Q: What does GGA-PBEsol give for a random distribution of Ti on the Al sublattice of RhAl (space group Pm3̄m, cubic) (24% of Al sites, equivalent to 11.8 per 100 total lattice sites)?
A: The typical nearest-neighbor distance d(Ti–Ti) is 3.07 Å, the typical nearest-neighbor distance from Ti to Al is 2.97 Å, the typical nearest-neighbor distance from Ti to Rh is 2.58 Å, the typical nearest-neighbor distance d(Al–Al) is 2.98 Å, the typical nearest-neighbor distance from Al to Rh is 2.58 Å and the typical nearest-neighbor distance d(Rh–Rh) is 2.98 Å.